Simulation summary

Task: estimate the r2SCAN result for Li3CO3F (P6_3mc).
Answer: energy of formation -2.19 eV per atom

Q: What does PBE give for Bi2Tl2PdLi (F222)?
A: The density is 10.49 g/cm³, the cohesive energy is 2.61 eV/atom and the states at Fermi level is 0.38 per eV per atom.

Q: What does PBE force theorem, Monte Carlo give for SnCo4Ti2Si (R-3m) (transition: Curie)?
A: The Curie temperature by the force theorem is 358 K.

Q: What does r2SCAN give for TaGeAs (I4mm)?
A: The density is 11.16 g/cm³, the energy above competing phases is 209 meV/atom, the cohesive energy is 5.12 eV/atom and the states at Fermi level is 0.38 per eV per atom.

Task: estimate the HSE06 result for PdF4 (Fdd2).
Answer: calculated band gap 2.98 eV

Q: What does r2SCAN give for Mg2H7B (R-3m)?
A: The energy of formation is -0.19 eV per atom.

Q: What does PBEsol give for Ni9Fe3Li2P7 (P-6) (remark: the magnetic order is undecided)?
A: The net moment is 0.00 μB per atom.

Q: What does r2SCAN+U give for V4AlLiO6 (P-31m)?
A: The density is 4.98 g/cm³.

Q: What does r2SCAN give for VLaSrO4 (I4mm)?
A: The largest atomic moment is 1.36 μB, the magnetisation is 0.00 T and the size of the spin polarisation at Fermi level is 0.0 %.

Task: estimate the HSE06 result for CuCsF3 (C2/c).
Answer: calculated band gap 4.91 eV

Q: What does r2SCAN give for BiCaK (Pnma) (ISPIN = 1)?
A: The volume is 37.9 Å³ per atom.

Q: What does HSE06 give for hexagonal perovskite RbMgH3 (P63/mmc)?
A: The calculated least direct gap is 4.03 eV.

Task: estimate the r2SCAN+U result for PdNiNa2F6 (R3).
Answer: calculated band gap 2.23 eV

Task: estimate the r2SCAN result for Ra4SrUO8 (P1).
Answer: volume 21.3 Å³ per atom

Task: estimate the PBE result for SnNbTi2 (P4_2/mmc).
Answer: net moment 0.12 μB per atom

Task: estimate the r2SCAN result for AgLiCs2Te4 (I-4m2).
Answer: density 5.12 g/cm³, energy above competing phases 43 meV/atom, cohesive energy 2.65 eV/atom and states at Fermi level 0.44 per eV per atom